| crystal | case | functional | WBI(Si–Si_leaving) | central Si atomic charge (IAO) [e] | leaving Si atom charge (IAO) [e] |
|---|---|---|---|---|---|
| the third transition state in the aqueous oxidation of the Si-Si bond of SiF-Si across the dimer of a nine-atom cage cut from Si(100) and capped with H (a cluster model of silicon) by HO2⁻ | 3 further explicit waters, etchant at 1 mol/L, multistep oxidation; at this point: Si-O forms, O-O breaks and 2 H transfers | ωB97M-V/SMD//B3LYP-D4 | 0.03 | 1.12 | -0.34 |